First-principles data

[PBE+D3(BJ)] trigonal VSnSe4 (P-3m1, trigonal), +2.25% (0001) biaxial strain: magnetic moment per atom = 0.19 μB per atom
[PBE+U] rhombohedral Cs2AgNiF6 (R-3m, rhombohedral): magnetic moment per atom = 0.10 μB per atom
[r²SCAN] RuCrO4 (Pc): magnetic moment per atom = 0.00 μB per atom
[PBEsol+U] hexagonal Gd2Au2GaBi (P-6m2, hexagonal): magnetic moment per atom = 2.49 μB per atom